First-principles data

* MgTl2SiSe4 (space group I-42m), -1% biaxial strain in the (001) plane: HSE calculated minimum direct energy gap 1.234 eV, total energy per atom referenced to zero strain 0.934 meV/atom, mean in-plane stress (negative in compression) -0.555 GPa
* monoclinic AlBN2 (space group Pm), uniaxial strain ∥ [100]: +1%: HSE calculated minimum direct energy gap 4.376 eV
* tetragonal Cs2MgI2Br2 (space group I4/mmm): GW (G₀W₀@HSE06) calculated bandgap 5.7 eV
* HfAuIn (space group F-43m): optB86b-vdW (remark: doubtful: it includes the strain energy of another functional's geometry) enthalpy of formation -0.4 eV per atom